## gas-phase dissociative ionization e⁻ + SiMe3(NEt2) → SiMe3 + NEt2⁺ (rearranged) + 2 e⁻
CCSD(T)//ωB97X-D3(BJ) results
remark: not checked against measurements
thermochemical threshold E_th(0 K): 9.22 eV